Simulation summary

Compound; Symmetry; Functional; Phonon contribution to the basal-plane electrical resistivity at 300 K [μΩ-cm]; 300 K lattice-scattering resistivity along c [μΩ-cm]; Dimensionless electron–phonon coupling λel-ph; Electron MFP at 300 K [nm]
V4MgC2Sb; No. 187; r2SCAN meta-GGA; 68.68; 82.11; 0.615; 2.492
Ti4AlGeN2; No. 187; r2SCAN meta-GGA; 17.73; 46.22; 0.329; 6.467